| compound | space group | theory | result |
|---|---|---|---|
| Tl3(TeO3)F | R3 | at 0 K, r2SCAN | largest component of the clamped Pockels tensor 3.77 pm/V; maximum clamped electro-optic figure of merit n³r 36.4 pm/V; clamped n³r/ε in the optimal direction (ε parallel to the applied field) 2.93 pm/V |
| Li$_{2}$GeBr$_{4}$ | Fmm2, no. 42 | at 0 K, r2SCAN | largest component of the clamped Pockels tensor 51.66 pm/V; maximum clamped electro-optic figure of merit n³r 612.4 pm/V; clamped n³r/ε in the optimal direction (ε parallel to the applied field) 27.25 pm/V |
| Ag2HgI4 | I-42m | at 0 K, r2SCAN+rVV10 | largest component of the clamped Pockels tensor 11.55 pm/V; constant-strain EO figure of merit n³r in the most favorable direction 136.5 pm/V; maximum clamped n³r/ε (ε along the applied field) 16.83 pm/V |
| K2TlAs5S9 | P1 | at 0 K, r2SCAN+rVV10 | largest component of the clamped Pockels tensor 9.29 pm/V; maximum clamped electro-optic figure of merit n³r 116.8 pm/V; clamped n³r/ε in the optimal direction (ε parallel to the applied field) 14.09 pm/V |
| Zn$_{2}$PI | I$\bar{4}$2d, no. 122 | at 0 K, r2SCAN | largest component of the clamped Pockels tensor 8.81 pm/V; maximum clamped electro-optic figure of merit n³r 145.8 pm/V; maximum clamped n³r/ε (ε along the applied field) 12.19 pm/V |
| Ba$_{2}$Ga$_{2}$H$_{9}$F | R3, no. 146 | at 0 K, PBE | largest component of the clamped Pockels tensor 9.73 pm/V; maximum clamped electro-optic figure of merit n³r 71.9 pm/V; maximum clamped n³r/ε (ε along the applied field) 3.35 pm/V |
| Li2CaSiO4 | I-42m | at 0 K, r2SCAN | largest component of the clamped Pockels tensor 0.69 pm/V; constant-strain EO figure of merit n³r in the most favorable direction 3.3 pm/V; maximum clamped n³r/ε (ε along the applied field) 0.28 pm/V |
| Cs$_{2}$Nb$_{3}$TcO$_{12}$ | R3m, no. 160 | at 0 K, r2SCAN | largest component of the clamped Pockels tensor 41.04 pm/V; constant-strain EO figure of merit n³r in the most favorable direction 458.3 pm/V; maximum clamped n³r/ε (ε along the applied field) 10.19 pm/V |